{"compound": "In₂AlPSb₂(010)", "space_group": "Imm2", "system": "11.0 Å film", "method": "PBE", "IP [eV]": 4.5}
{"compound": "β-RuP₄(001)", "space_group": "P1̄", "system": "11.7 Å film", "method": "PBE", "IP [eV]": 5.0}
{"compound": "Ga₂AsSb(112̄0)", "space_group": "P3m1", "system": "10.6 Å film", "method": "PBE", "IP [eV]": 4.8}
{"compound": "orthorhombic MgGeN2", "space_group": "Pna21", "system": "(100) surface, 10.9 Å film", "method": "LDA", "IP [eV]": 5.1}
{"compound": "BN", "space_group": "Fmm2", "system": "sheet, 2 layers", "method": "HSE06@PBE", "IP [eV]": 6.6}
{"compound": "InGaN2", "space_group": "P3m1", "system": "(11-20) surface, 5.0 Å film", "method": "revPBE+D3(BJ)", "IP [eV]": 5.1}
{"compound": "HfSnO₄(100)", "space_group": "Cmmm", "system": "10.2 Å film", "method": "optB88-vdW", "IP [eV]": 7.5}
{"compound": "trirutile-type MgTa₂O₆(001)", "system": "13.8 Å film", "method": "PBEsol", "IP [eV]": 7.4}